First-principles data

At the HSE06 level, Na₂Mn₂CrO₆ [C2] shows a calculated band gap Eg of 2.57 eV.
At the r2SCAN+U level, CeMoO₄Br [Pc] shows a dE_g/dP of -79.4 meV/GPa, a calculated band gap volume deformation potential of 5.62 eV, a calculated direct-gap volume deformation potential aV of 5.39 eV, a slope of ln(magnetic moment) vs. ln(volume) of 0.01 and a B of 70.8 GPa.
At the r2SCAN level, Sr₄ZnTi₃O₁₂ [Im-3m] shows a ratio of absorption cross-section to particle volume for a small sphere suspended in water at wavelengths of 400 to 700 nm of 1.5 μm²/μm³ and a ratio of absorption cross-section to particle volume for a small sphere suspended in water at wavelengths of 700 to 1350 nm of 23 μm²/μm³.
According to r2SCAN, the 119Sn nuclear gamma resonance (NGR) spectrum of Ca₂Pd₄Sn₃Bi [P-4m2] has a mean isomer shift δ with respect to CaSnO₃ or SnO₂ of 1.87 mm/s.
At the r2SCAN level, KInBr₄ [Pnna] shows a r2SCAN band gap without spin-orbit coupling of 3.41 eV.
At the r2SCAN level, Sr₅Ca₄ [I4/mmm] shows an average Sr Bader charge of 0.57 e and an average Ca Bader charge of -0.72 e.
At the r2SCAN+rVV10 level, C₁₄H₂₈N₂O₁₂Zn [P-1] shows a C 2p PDOS per atom integrated over occupied states of 2.7, a normalized first moment of the occupied C 2p projected density of states about the VBM of -4.85 eV, an O 2p PDOS per atom integrated over occupied states of 5.0 and a normalized first moment of the occupied O 2p projected density of states about the VBM of -3.37 eV.
According to r2SCAN+rVV10, Co2TaTe2 [Pnma] has a bulk modulus B0 of 50 GPa.
At the r2SCAN level, Fe₂AuAl [I4/mmm] shows a Fermi-level density of states g(EF) in the presence of SOC of 0.38 per eV per atom.
At the r2SCAN level, Ru(Se₂O₅)(SeO₄) [Cc] shows an average spin moment per Ru atom including induced moments of 2 μB.
At the r2SCAN level, BaNiPuS₄ [P-1] shows a ΔE to next VB (same spin) of 0.00 eV.
At the r2SCAN level, Ca₃IrO₆ [P2₁/c] shows an average Ca Bader charge of 1.59 e, an average Ir Bader charge of 2.30 e and an average O Bader charge of -1.18 e.